First-principles data

PdSiC (space group F-43m)
functional: TPSS
density of states within about 0.2 eV of the Fermi energy: 0.483 states/eV per atom
avg. Fermi velocity vF: 5.183 10⁵ m/s